Calculated properties

According to r2SCAN+rVV10, an SnS-type monolayer of GeS (at -1% biaxial strain, relaxed from a polar start) (remark: not checked against measurements) has a valence band edge Ev at the zone centre relative to the vacuum above the top surface of -5.297 eV and an E_CBM(Γ) − E_vac (top side) of -3.426 eV.
At the PBEsol on r2SCAN geometries level, the point defect Si_Al in hexagonal Ti₂AlC (P6₃/mmc, No. 194) (remark: not checked against measurements) shows a solution energy of Si relative to bulk Si and bulk Al of -0.50 eV.
At the ωB97M-V/SMD//B3LYP-D4 level, the aqueous cleavage of the Si-O bond of Si(OH)-O at a corner of the cube Si8O12, whose other corners bear H (a cluster model of SiO2) by F⁻ (3 additional explicit H₂O, etchant at 1 mol L⁻¹, associative reaction path) (remark: this method missed its lab check; the change with temperature is unreliable; B3LYP-D4 and ωB97M-V disagree, so the saddle may be misplaced) shows a free energy of activation ΔG_act (80 °C, max. rise from reactants or any prior minimum) of 122.8 kJ/mol and a per-bond log10 TST rate (rate in s⁻¹) for 1 M etchant at T = 80 °C of -5.3.
According to transition-state theory on optB88-vdW//r2SCAN+rVV10, the reaction Ru(tmm)(CO)3 → C7H5O3Ru* + H* (by C-H scission; Ru(tmm)(CO)3 = tricarbonyl(trimethylenemethane)ruthenium) at a full inhibitor layer of hexanethiol (bound by HexSH → C6H13S* + ½ H2; 5.7 per nm²) on clean Ru(0001) (A = 1.57 nm², P = 10 Pa) (remark: not checked against measurements; from a constrained structure, not a true saddle; the final products' energy is unknown; the inhibitors move aside, over an unknown barrier; with estimated vibrations) has a log10 of net reaction events per site per second at 150 °C, disregarding competing reactions of -51.2, a log10 of net reaction events per site per second at 250 °C, disregarding competing reactions of -41.7 and a log10 of net reaction events per site per second at 350 °C, disregarding competing reactions of -35.1.
At the rev-vdW-DF2 level, Ni(CH₂CHCH₂)₂* dissociation to Ni(CH₂CHCH₂)(CH₂CHCH)* + H* on Ni-terminated δ-Ni₂Si(100) (cell axes ordered b < a < c) (remark: this method puts whole depositions too far uphill) shows a reaction energy at infinite separation of the adsorbed species of 0.10 eV.
At the HSE06 on r2SCAN geometries level, a Ga atom (neighbours O at 1.78, 1.85 and 1.87 Å; nearest metal Zn at 2.81 Å; 1.7 Å from the defect) with the most spin in its sphere at an O vacancy (charge +1; the missing O was bonded to 2 In, 1 Ga and 1 Zn; nearest metals Ga at 1.7 Å, In at 2.4 Å, Zn at 2.6 Å, In at 2.8 Å and Zn at 3.2 Å) in amorphous InGaZnO₄ (a-InGaZnO₄) (remark: a learned potential made the glass; this form is never the stable one in HSE06) shows an integrated s spin density within the atom's PAW sphere of 0.086 electrons, a p-orbital spin population in the atom's PAW sphere of 0.097 electrons and a d-projected spin population within the atomic PAW sphere of 0.010 electrons.
At the a collision-limit estimate on ωB97M-V//PBE0-D3(BJ) level, the gas-phase reaction MoOF4 → MoF4 + O (remark: not checked against measurements; unsure, as CCSD(T) disagrees) shows a log10(k∞,max/s⁻¹) at 200 °C of -41.7, a log10(k∞,max/s⁻¹) at 300 °C of -31.2 and a log10(k∞,max/s⁻¹) at 400 °C of -23.8.
At the PBEsol level, wurtzite-structure GaN containing 16.7 at.% calcium and 16.7 at.% germanium relative to total cations (stress-free, Ga₃₂Ca₈Ge₈N₄₈ SQS supercell, one configuration, monodomain) (remark: not checked against measurements) shows a stiffness tensor element c11 of 260 GPa, a stiffness tensor element c12 of 115 GPa, a stiffness tensor element c13 of 95 GPa, a stiffness tensor element c33 of 265 GPa and a stiffness tensor element c44 of 69 GPa.
According to r2SCAN, the point defect Mn_Ag in Ag (remark: the same calculation in PBEsol missed its lab check) has a relaxation volume of -1.1 Å3, a formation energy sensitivity to equibiaxial tensile strain in the (111) plane, ∂E_form/∂ε of 8 meV/% and a strain derivative of the defect formation energy under uniaxial tension along [100] of 1 meV/%.
At the scalar-relativistic r2SCAN level, the O–Pt pair (neutral atoms, isolated) (energetically most favorable electronic state identified) shows an energy of the next electron configuration found above the lowest at 1 Å separation of 0.94 eV.
At the HSE06 level, a near-interface Ge dangling bond with three Ge–Si back bonds in the SiO₂/unstrained Si₀.₇₅Ge₀.₂₅(001) system (0.5 Å into the Si0.75Ge0.25 from interface 2, total charge +1, reaction: Ge-H + H in a bond of the channel → bare Ge + H2) (remark: one path at one site in one model; this method missed its lab check) shows a transition state energy (ETS) with respect to the isolated neutral DB, gaseous H₂ and a hole at the Si₀.₇₅Ge₀.₂₅ valence band edge of 1.00 eV and an energy of the final state with respect to the bare neutral dangling bond, a free H₂ molecule and a hole at the Si₀.₇₅Ge₀.₂₅ valence band maximum of 0.21 eV.
At the PBE0-D3(BJ)//ωB97X-D3(BJ) level, the gas-phase dissociative electron attachment e⁻ + SiMe3(NiPr2) → SiMe2(NiPr2) + CH3⁻ (remark: not checked against measurements) shows an Eth (thermochemical, 0 K) of 3.77 eV.
At the ωB97M-V//ωB97X-D3(BJ) level, the gas-phase dissociation YCp⁺ → Y⁺ + Cp (remark: not checked against measurements; a ground state's spin is unsure; spin-contaminated) shows a 0 K dissociation energy of 4.67 eV.
At the optB86b-vdW level, a stack of MoS2, MoS2 and WS2 (bottom to top) in AbA BcB AbA stacking (stacking listed bottom to top, anions in uppercase, layers strained to a common in-plane lattice constant) (remark: not checked against measurements) shows an absolute VBM position (referenced to the vacuum above) of -5.463 eV and a CBM vs. vacuum (top surface) of -4.344 eV.
At the r2SCAN+rVV10 level, a short-circuited metal-ferroelectric-metal capacitor with (001)-oriented Pca21 Hf₀.₅Zr₀.₅O₂ and RhAl(110) electrodes (8 cation planes thick, ordered alloy, CsCl-type RhAl strained to fit the film, abrupt single-domain model, polarization counted from cubic fluorite, polarized from bottom to top, with one O moved from the film's outermost layer into the electrode at the top interface, one per 79 Å², neutral cell) (remark: not checked against measurements; an electrode reconstructed; the defect is spread over several sites) shows a ΔNe (Bader, defect to bottom electrode's own atoms) of -0.09, a ΔNe (Bader, defect to top electrode's own atoms) of -0.61, a Bader charge of the moved O of -1.48 e and a depth of the moved O past the electrode's first metal plane of 1.17 Å.
At the rev-vdW-DF2 level, SiClI₂(a) → SiClI(a) + I(a) on the Si-terminated (110) face of Mo₃Si (remark: not checked against measurements) shows a reaction energy at infinite separation of the adsorbed species of 0.08 eV.
According to r2SCAN+rVV10//rev-vdW-DF2, Al(Me-amd)I2* → AlI₂* + Me-amd* on Al/Co-terminated CoAl(110) (Me-amd: N,N'-dimethylacetamidinate) (remark: the same calculation in rev-vdW-DF2 missed its lab check; an adsorbate has partly split; the energy of spin polarization is rev-vdW-DF2's; close to its periodic image, so may depend on the cell's size; only an estimate, as no saddle converged; the slab's lower magnetic state isn't used; further bonds break past the saddle) has an Ea from the adsorbed reactant of 2.84 eV.
According to HSE06-D3(BJ)//r2SCAN+rVV10, butanethiol adsorbed on SiO₂ (amorphous, dried, strained exposed Si, 1.4 free OH/nm²) (simulation cell cross-section 1.45 nm²) (remark: not checked against measurements; one patch of a glass that a learned potential made; the slab has a lower form) has a molecular ΔE_ads (negative for binding) of -1.27 eV.
According to HSE06 on r2SCAN geometries, beta-Ga₂O₃ (C2/m) containing 1.6×10²¹ scandium atoms per cubic centimeter in place of 4.17% of its gallium atoms (periodically repeated neutral dopants, site with 6 O neighbors and point symmetry m, r2SCAN lattice constants of the pristine host, no SOC) (remark: not checked against measurements) has an energy shift of the top of the valence band on doping, with the cores of the host atoms lined up of -0.015 eV, a spectral weight retained by the valence band edge of 99 %, a Sc-projected weight of the valence-band edge of 0.1 %, a ΔEC on doping (host-core aligned) of 0.140 eV, an unfolded spectral weight of the conduction band minimum of 97 % and a fraction of the conduction band edge state on scandium of 0.7 %.
According to LAK ΔSCF on r2SCAN geometries, an N atom (bonded to 5 Ti at 1.98 to 2.44 Å; 2.7 Å from the defect's centre; in the electrode's outer plane) at interstitial O (1.9 Å into the amorphous ZrO2 from the electrode's outer plane) in a stack of TiN(001)/amorphous ZrO₂/TiN(001) with an excess of 5.2 O atoms nm⁻² (remark: atoms' shifts narrowly missed their lab check; one small model of the interface; includes a wider rearrangement of the stack) has a N 1s chemical shift relative to the same atom in the absence of the defect of -0.27 eV.
At the PBEsol on rescaled r2SCAN geometries level, a freestanding 1.17 nm (010) film of orthorhombic NiSi (Pnma, No. 62) (7 monolayers) (remark: not checked against measurements) shows an E − E_bulk per atom at 0 K of 0.270 eV atom⁻¹ and an excess energy per unit nominal surface area at 0 K of 2.14 J m-2.
According to rev-vdW-DF2, substitutional B at the Al site 5.5 Å below the Al-terminated γ-TiAl(110) surface (4-atom cell indexing) (remark: this method missed its lab check on pure metals) has a B-on-Al defect formation energy E_f (chemical potentials: gas-phase BH₃ − 3/2 H₂ for B, elemental solid for Al) of 0.47 eV.
According to ωB97M-V//ωB97X-D3(BJ), gaseous RuMe2 (name: dimethylruthenium) (remark: not checked against measurements; a ground state's spin is unsure) has an adiabatic EA of 1.04 eV and a VDE (anion) of 1.74 eV.
At the HSE06//r2SCAN+rVV10 level, the removal of one surface atom as H2O(g) on HF/fluorinated In₂O₃(111) (bixbyite, 3.4 HF per nm² adsorbed on a surface with 3.4 bridging F per nm²) (1.78 nm^2 surface supercell) (remark: not checked against measurements; a rebuilt layer, which a real surface needn't reach; an upper bound) shows a minimum removal energy over the sites sampled, any ligands coming from the surface of 1.19 eV.
According to r2SCAN+rVV10, an N atom (in C2CoNO3; bonded to O and Co) of reacted Co(CO)3(NO) (split into C2CoNO3 (on Rh) and CO (on Rh)) on clean Rh(111) (areal coverage of 1.01 per square nanometer) (remark: other products may be lower) has an interatomic distance between bonded N and O atoms of 1.15 Å, an interatomic distance between bonded N and Co atoms of 1.62 Å and a z coordinate relative to the highest non-hydrogen atom of the slab without adsorbate of 3.4 Å.
According to B3LYP-D4/C-PCM, the aqueous cleavage of the Ge-O bond of Ge(OH)3-OH by H2O2 (keeping its O-O bond) (3 further explicit waters, etchant at 1 mol/L, associative path) (remark: this method missed its lab check) has a G(top) − G(bottom) at 25 °C for the two points that set the ωB97M-V barrier of 58.5 kJ/mol.
According to optB88-vdW//rev-vdW-DF2, the reaction MoOCl3(g) + 3/2 HCHO(g) → Mo(s) + CO2(g) + 1/2 CO(g) + 3 HCl(g) (remark: this method missed its lab check, putting depositions too far uphill) has a ΔE_elec of reaction of 0.55 eV, a reaction free energy ΔG(T = 200 °C, pi = 1 bar for each gas) of -0.59 eV, a reaction free energy ΔG(T = 300 °C, pi = 1 bar for each gas) of -0.80 eV and a reaction free energy ΔG(T = 400 °C, pi = 1 bar for each gas) of -1.00 eV.
According to r2SCAN+rVV10, an antiparallel bilayer of PtS2 on H-MoTe2 sliding from AbA BaC to AbA CbA stacking (sites lettered from the bottom, anions in capitals, strained to a common lattice) (remark: not checked against measurements) has an energy barrier along the sliding pathway from the AbA BaC-stacked structure of 25.27 meV per unit cell, a sliding barrier per area (initial stacking AbA BaC) of 2.339 meV Å⁻², a sliding barrier (out of AbA CbA stacking) of 12.05 meV per unit cell and a maximum interlayer shear traction on sliding away from AbA BaC stacking of 498 MPa.
At the r2SCAN level, a Zn atom (with a share of the trapped electrons; neighbours O at 1.96, 2.00 and 2.15 Å; nearest metal Zn at 2.60 Å; 1.76 Å from the defect) at an O vacancy holding one H (charge -1; as H on metal; the missing O was bonded to 1 In and 3 Zn; nearest metals Zn at 1.5 Å, Zn at 1.8 Å, In at 2.0 Å, Zn at 2.5 Å and Zn at 3.1 Å) in amorphous indium zinc oxide with an atomic In:Zn ratio of 1:3 (remark: a learned potential made the glass; it may ionize in a larger cell; metals trap two of the electrons, and in HSE06 such forms are almost never as stable as charge +1) shows a s-electron gain inside the atomic sphere vs. the same atom with no defect of 0.09.
According to DD-r2SCAN, In on Si's site next to a vacancy of Si in diamond cubic Si (Fd-3m) (in its lowest form at each charge) (remark: the spin is unsure) has a lowest principal value of the force dipole tensor at defect charge q = -1, Fermi level at the top of the valence band (positive when it dilates the crystal) of -18.9 eV, an intermediate principal component of the defect elastic dipole in charge state -1, Fermi energy at the valence-band maximum, positive for a defect that expands the host of -1.2 eV and an elastic dipole tensor, max. principal value (q = -1, EF at VBM, > 0 for expansion) of -1.2 eV.
According to r2SCAN, polar Pca2₁ ZrO₂ with cation-site fractions of 6.25% Ga and 6.25% Ta (unstressed, one Zr₂₈Ga₂Ta₂O₆₄ SQS, uniform polarization inversion, polar → tetragonal → reversed polar) (remark: not checked against measurements) has an energy barrier for polarization reversal of 21.7 meV per formula unit, an E_reversed − E_initial (dopants fixed in place) of 2.6 meV per formula unit and a Psp (half the switching charge along c) of 45.7 μC/cm².
At the RPBE//rev-vdW-DF2 level, the reaction MoO(NH)(OH)* → MoO(H2O)N* on Mo/N-terminated β-Mo2N(001) shows an Ea from the adsorbed reactant of 1.42 eV.